Simulation summary

OH- and H-passivated Si(100)-2×1 (one of each per dimer, OH lining one side of the row and H the other), surface Si atom (bonded to H and 2 Si, and to C of the adsorbate; 1.4 Å below the adsorbate-free surface's top heavy atom) beside reacted 3-hexyne (inserted into a surface Si-Si bond), coverage 0.85 per nm² by HSE06 ΔSCF on r²SCAN+rVV10 geometries (remark: other products may be lower) → Si 2p3/2 XPS peak position on a binding-energy scale zeroed at the adsorbate-free surface's vacuum level and calibrated with one measured line 104.04 eV, silicon 2p3/2 core-electron binding energy shift (ΔCEBE) from the same level in the substrate 0.35 eV